{"formula": "Cd3PbSe4", "sg": "No. 221", "xc": "r2SCAN meta-GGA", "ΔE_f [eV atom⁻¹]": -0.61}
{"formula": "ordered Cd0.6Mg0.4Se", "sg": "No. 44", "xc": "SevenNet-0+D3(BJ) (machine-learned potential)", "ΔE_f [eV atom⁻¹]": -0.83}
{"formula": "Nb2NiBi", "sg": "No. 11", "xc": "DFT-LDA", "remark": "doubtful: it includes the strain energy of another functional's geometry", "ΔE_f [eV atom⁻¹]": 0.10}
{"formula": "Mo3AsP2", "sg": "R32", "case": "R32 order with 42% unlike pairs", "xc": "r2SCAN meta-GGA", "ΔE_f [eV atom⁻¹]": -0.55}
{"formula": "HfW2N", "sg": "No. 129", "xc": "PET-OMAD-S (machine-learned potential)", "ΔE_f [eV atom⁻¹]": -0.91}
{"formula": "Na4WO5", "sg": "No. 79", "xc": "r2SCAN meta-GGA", "ΔE_f [eV atom⁻¹]": -2.15}
{"formula": "Cr3Co4", "sg": "No. 139", "xc": "DFT (PBEsol)", "remark": "doubtful: it relaxed to a cell whose proportions differ from the given one's by over 8%", "ΔE_f [eV atom⁻¹]": 0.16}
{"formula": "NbCu7", "sg": "No. 225", "xc": "DFT-LDA", "remark": "doubtful: it includes the strain energy of another functional's geometry", "ΔE_f [eV atom⁻¹]": 0.27}
{"formula": "nickel niobate", "sg": "No. 65", "xc": "N12", "remark": "not the ground state; doubtful: it includes the strain energy of another functional's geometry", "ΔE_f [eV atom⁻¹]": -2.14}
{"formula": "PuTe", "sg": "Pm-3m", "xc": "r2SCAN meta-GGA", "ΔE_f [eV atom⁻¹]": -1.47}
{"formula": "TiNb3S8", "sg": "No. 164", "xc": "r2SCAN+D3(BJ)", "ΔE_f [eV atom⁻¹]": -1.33}
{"formula": "Pb3HgTe4", "sg": "No. 123", "xc": "DFT (PBEsol)", "ΔE_f [eV atom⁻¹]": -0.26}
{"formula": "Mg3PtAu2", "sg": "P4/mmm", "xc": "HSE06 hybrid DFT", "remark": "doubtful: it includes the strain energy of another functional's geometry", "ΔE_f [eV atom⁻¹]": -0.72}
{"formula": "ordered Hf0.8Ti0.2Se1.6Te0.4", "sg": "No. 156", "xc": "HSE06 hybrid DFT", "remark": "doubtful: it includes the strain energy of another functional's geometry", "ΔE_f [eV atom⁻¹]": -1.36}
{"formula": "BaInO3", "sg": "No. 221", "xc": "r2SCAN meta-GGA", "ΔE_f [eV atom⁻¹]": -2.03}
{"formula": "Sr3Al2O6", "sg": "I4/mmm", "lab value": "Sr3Al2O6 (Pa-3): formation enthalpy = -844.79 kcal/mol (298 K)", "xc": "MS0", "remark": "doubtful: it includes the strain energy of another functional's geometry", "ΔE_f [eV atom⁻¹]": -3.10}